* dissociation of adsorbed AlH(CH₃)₂I into adsorbed Al(CH₃)₂I and an adsorbed H atom on Al-terminated γ-TiAl(110): harmonic transition-state theory on RPBE//rev-vdW-DF2 (remark: an adsorbate has partly split; a reactant or product has no intact minimum) base-10 logarithm of the forward reaction rate constant in s⁻¹ at 200 °C 13.0, base-10 logarithm of the forward reaction rate constant in s⁻¹ at 300 °C 13.1, base-10 logarithm of the forward reaction rate constant in s⁻¹ at 400 °C 13.1
* H-covered Si(001)-2×1, with one P atom just under the site, reaction H(g) + H* → H2(g) (abstraction by a radical) at a surface Si atom, 2.36 nm² cell: RPBE//r2SCAN+rVV10 (remark: not checked against measurements) adsorption energy before reaction (negative if bound) 0.01 eV, overall reaction energy, from separated reactants to separated products -2.41 eV, E_rxn with the gaseous product still adsorbed, relative to the separated reactants -2.34 eV, energy of desorption of the gaseous product -0.07 eV
* bare Ir(111) slab, adsorbed product of the step SiHMe3 → SiMe3* + H*, adsorbed at an areal density of 0.98/nm²: r2SCAN on r2SCAN+rVV10 geometries (remark: the product may have lower forms) post-adsorption work function φ 5.10 eV
* amorphous SiO₂ with 4.1 OH/nm², reaction [C4H9O3P]H* + MoO2Cl2 → [C4H9O3P]MoO2Cl* + HCl at a full inhibitor layer of butylphosphonic acid (bound by BuPO3H2 + OH* → PC4H10O3* + H2O; 3.4 per nm²), less one molecule per cell,, 1.45 nm² periodic slab, gas held at 10 Pa: transition-state theory on rev-vdW-DF2//r2SCAN+rVV10 (remark: not checked against measurements; a chelated product may be lower; one patch of a glass that a learned potential made; the slab has a lower form; with estimated vibrations) base-10 logarithm of the per-site net rate in s⁻¹ at 250 °C, assuming no competing reactions 3.1, base-10 logarithm of the per-site net rate in s⁻¹ at 400 °C, assuming no competing reactions 2.7, base-10 logarithm of the per-site net rate in s⁻¹ at 550 °C, assuming no competing reactions 2.4
* single gas-phase pair of neutral K and Zr atoms, lowest-energy state found, classical scattering from the repulsive branch, as a function of c.m. collision energy: scalar-relativistic LDA (remark: not checked against measurements) MTCS at 100 eV 4.20 Å², MTCS at 300 eV 2.50 Å², MTCS at 1000 eV 1.26 Å², MTCS at 3000 eV 0.604 Å²
* the gas-phase reaction Ta(SiMe3)F4 → TaF4 + SiMe3: a collision-limit estimate on ωB97M-V//PBE0-D3(BJ) (remark: not checked against measurements) log10 k_∞ (s⁻¹), upper bound, 200 °C -8.2, log10 k_∞ (s⁻¹), upper bound, 300 °C -3.5, log10 k_∞ (s⁻¹), upper bound, 400 °C -0.2
* isolated Co adatom on Co(0001) with 0.25 ML of Bi substituted into the surface layer: r2SCAN+rVV10 (remark: this method missed its lab check on metal adatoms; the adatom is metastable, as it's lower once it enters or rearranges the surface; the added element's arrangement is assumed) adsorption energy relative to the free atom (negative = bound) -3.395 eV
* Si(110) with one H on every top Si atom after H→Cl exchange of 9.6 per nm², 1.25 nm^2 surface supercell: r2SCAN+rVV10 number of broken back bonds per cell 0.0
* amorphous InGaZnO4 (cooled at 270 K/ps), In atom (bonded to 5 O at 2.07 to 2.20 Å), defect-free, quenched sample 2: HSE06 on r2SCAN geometries (remark: such values missed their lab check, which had only other elements; a learned potential made the glass) ¹¹⁵In C_Q -198 MHz
* PtSi (space group Pnma), free-standing 1.19 nm thick (001) film, 16 atomic layers, both faces Si-terminated and cut 0.66 Å above the next Pt layer: r2SCAN relaxed interlayer distance between layers 1 and 2 from the top 0.860 Å, relaxed interlayer distance between layers 2 and 3 from the top 0.414 Å, relaxed interlayer distance between layers 3 and 4 from the top 0.601 Å
* bare TiN(100) slab, inhibitor layer of methanesulfonic acid (bound by MeSO3H → CH3SO3* + ½ H2), simulation cell cross-section 1.78 nm²: RPBE//r2SCAN+rVV10 (remark: r2SCAN+rVV10 missed its lab check on layers' densities and losses) reaction energy per newly adsorbed molecule as the surface density rises from 1.7 to 2.2 molecules/nm² -1.70 eV, reaction energy per newly adsorbed molecule as the surface density rises from 2.2 to 3.4 molecules/nm² -1.21 eV, reaction energy per newly adsorbed molecule as the surface density rises from 3.4 to 3.9 molecules/nm² -0.87 eV, reaction energy per newly adsorbed molecule as the surface density rises from 3.9 to 4.5 molecules/nm² -0.72 eV, reaction energy per newly adsorbed molecule as the surface density rises from 4.5 to 5 molecules/nm² -0.06 eV, reaction energy per newly adsorbed molecule as the surface density rises from 5 to 5.6 molecules/nm² -0.28 eV
* a-Ga-Zn-O (cation ratio Ga:Zn = 1:1), Ga atom (bonded to 3 O and 1 H; to 4 O without the defect; 1.49 Å from the defect) at an O vacancy holding one H (charge -1; as H on metal; the missing O was bonded to 2 Ga and 2 Zn; nearest metals Ga at 1.5 Å, Ga at 1.6 Å, Zn at 1.9 Å, Zn at 2.4 Å and Zn at 2.9 Å): r2SCAN (remark: such values missed their lab check; a learned potential made the glass; metals trap two of the electrons, and in HSE06 such forms are almost never as stable as charge +1) ⁷¹Ga quadrupolar coupling constant C_Q 8.9 MHz, EFG asymmetry parameter η 0.88
* Ni₁₂YB₆ (space group R3̄m), r2SCAN-relaxed structure: PBEsol ballistic conductance per unit area across the (0001) plane 0.587 ×10¹⁵ S/m², ballistic conductance per unit area across the (101̄0) plane 0.527 ×10¹⁵ S/m², ballistic conductance per unit area across the (112̄0) plane 0.518 ×10¹⁵ S/m², ballistic conductance per unit area across the (101̄1) plane 0.552 ×10¹⁵ S/m²
* freestanding (101)-oriented tetragonal Hf₀.₅Zr₀.₅O₂ (P42/nmc) thin film with a thickness of 5 cation layers, Miller indices referred to a 3.6 × 3.6 × 5.2 Å cell, alternating Hf and Zr planes, 4 O replaced by NH per 45 Å² cell on each surface: r2SCAN+rVV10 (remark: not checked against measurements; sensitive to the arrangement of H) average M–O_4c bond length at the lower-vacuum-level surface 2.20 Å, average Bader charge of O bonded to 4 cations at the surface with the lower vacuum level -1.35 e
* aqueous cleavage of the Ge-Si bond of GeH-Si at a corner of a ten-atom cage cut from silicon and capped with H, as on a (111) face, with Si elsewhere (a cluster model of SiGe) by water, neat H₂O, direct path not via an adduct, 3 added explicit H₂O: B3LYP-D4/C-PCM (remark: this method missed its lab check; ωB97M-V's barriers for Ge and SiGe are far above those from measured etch rates) Gibbs energy change at 25 °C on going from the structure at the foot of the ωB97M-V barrier to the one at its top 203.8 kJ mol⁻¹
* an isolated pair of neutral Mg and Sn atoms, lowest electronic state found, head-on collision, by centre-of-mass energy: scalar-relativistic LDA (remark: not checked against measurements) minimum internuclear distance at a collision energy of 1 eV 2.023 Å, minimum internuclear distance at a collision energy of 3 eV 1.868 Å, minimum internuclear distance at a collision energy of 10 eV 1.595 Å, minimum internuclear distance at a collision energy of 30 eV 1.298 Å, minimum internuclear distance at a collision energy of 100 eV 1.005 Å, minimum internuclear distance at a collision energy of 300 eV 0.767 Å
* single gas-phase pair of neutral N and Cu atoms, zero of energy at infinitely separated atoms, lowest electronic state obtained: scalar-relativistic MP2 (remark: not checked against measurements) interaction energy ΔE_int at 0.4 Å 817.6 eV, interaction energy ΔE_int at 0.45 Å 571.6 eV, interaction energy ΔE_int at 0.5 Å 402.7 eV, interaction energy ΔE_int at 0.6 Å 209.9 eV, interaction energy ΔE_int at 0.7 Å 116.9 eV, interaction energy ΔE_int at 0.8 Å 68.24 eV
* hydroxylated α-Al₂O₃(0001) surface with 15.3 bridging OH groups per nm², O atom (in AlClHO; bonded to H and Al; accepting an H bond from O) of the adsorbed product of the step O-AlCl2* + H2O → O-AlCl(OH)* + HCl (earlier: AlCl3 monomer binds at O-H and loses Cl as HCl), adsorbed at an areal density of 0.73/nm²: r2SCAN+rVV10 (remark: the product may have lower forms) interatomic distance between bonded O and H atoms 0.96 Å, interatomic distance between bonded O and Al atoms 1.78 Å, H···acceptor distance of the hydrogen bond accepted from O 2.03 Å, height relative to the topmost heavy atom of the surface before adsorption 2.2 Å
* 3C-SiC, vacancy on Si's site, defects of charge +2, ignoring scattering from mobile carriers: PBEsol (partly with r2SCAN force constants) + T-matrix and Boltzmann transport (remark: the same calculation in r2SCAN missed its lab check on dopants that give free carriers; the defect's scattering is probably a little low; may not be converged in the phonon mesh; the change in the bonds probably reaches beyond the atoms calculated; rough, as it's largely extrapolated to long waves; rough, as its electronic state depends on the k-points; a lower structure may have been missed; this charge state may not be the stable one; sensitive to a small gap between the defect's levels) lattice thermal conductivity (LTC) with 1 × 10^21 defects/cm^3 at room temperature 55.2 W/m·K
* single gas-phase pair of neutral Zn and Ag atoms, energetically lowest electronic state obtained: scalar-relativistic r2SCAN energy spacing of the two most stable electronic configurations identified at an interatomic distance of 0.9 Å 0.41 eV, energy spacing of the two most stable electronic configurations identified at an interatomic distance of 1 Å 0.20 eV, energy spacing of the two most stable electronic configurations identified at an interatomic distance of 1.1 Å 0.31 eV, energy spacing of the two most stable electronic configurations identified at an interatomic distance of 1.2 Å 0.41 eV, energy spacing of the two most stable electronic configurations identified at an interatomic distance of 1.3 Å 0.71 eV, energy spacing of the two most stable electronic configurations identified at an interatomic distance of 1.4 Å 0.93 eV
* Ru(101̄5): cyclo[C(CHCH)CH(O)CHCHCHCH]* → cyclo[C(CHC)CH(O)CHCHCHCH]* + H*: harmonic transition-state theory on RPBE//rev-vdW-DF2 base-10 logarithm of the forward reaction rate constant in s⁻¹ at 200 °C 13.0, base-10 logarithm of the forward reaction rate constant in s⁻¹ at 300 °C 13.1, base-10 logarithm of the forward reaction rate constant in s⁻¹ at 400 °C 13.1, lg(k_rev/s⁻¹) at 300 °C, site-normalised, unit coverages 5.4
* the reaction Hf(N(CH3)2)2N* → Hf(N(CH3)2)N* + N(CH3)2* on Hf/N-terminated HfN(100): harmonic transition-state theory on RPBE//rev-vdW-DF2 (remark: the program warned about an electronic state; the saddle has no imaginary mode on a rigid slab) lg(k_rev/s⁻¹) at 300 °C, site-normalised, unit coverages 4.8
* substitutional O on the N site at the 180° domain wall lying in the (112̄0) plane of wurtzite AlN, armchair domain wall, defect charge +1, wall area per defect 107 Å², moving as a flat plane: r2SCAN on r2SCAN+rVV10 geometries (remark: not checked against measurements; uncorrected for its images' field, which can attract the wall) energy barrier for the domain wall to step through the defect in the easier direction 1.979 eV, domain-wall step barrier through the defect, harder direction 1.979 eV, overall energy barrier for the domain wall to pass the defect, easier direction 2.156 eV, overall energy barrier for the domain wall to pass the defect, harder direction 2.156 eV
* monoclinic HfO₂ (space group P2₁/c), (N_O + N_O) complex, charge -1, spin 1/2, on the O site with 4 Hf at a mean 2.20 Å and the O site with 4 Hf at a mean 2.20 Å, about Ci symmetry, nucleus: O with 3 Hf at 2.04 to 2.15 Å, 2.97 Å from the atom with the most spin, mean of 2 alike: r2SCAN on HSE06 geometries (remark: this charge is never the stable one) electric quadrupole interaction constant eQV_zz/h of O-17 -0.60 MHz, atomic spin population (Voronoi partitioning) 0.015 electrons